Calculated properties

[transition-state theory on rev-vdW-DF2//r2SCAN+rVV10 (no better than guessing on published processes)] W(110) (bare) against a-Si₃N₄ terminated by NH₂ at 4.3 per nm² and NH at 4.3 per nm², initial uptake of Mo(CO)6 after the inhibitor acetic acid (100 Pa; a full layer wherever it stays), precursor partial pressure 10 Pa (remark: this method missed its lab check on sticking probabilities; first steps on ideal surfaces, not a film's selectivity; one patch of a glass that a learned potential made; the slab has a lower form; this approach missed its lab check on selectivity; uptake on W(110) may be too low): log10 uptake rate on W(110) minus log10 uptake rate on Si₃N₄ at 150 °C = -3.8, log10 uptake rate on W(110) minus log10 uptake rate on Si₃N₄ at 250 °C = -3.5, log10 uptake rate on W(110) minus log10 uptake rate on Si₃N₄ at 350 °C = -3.3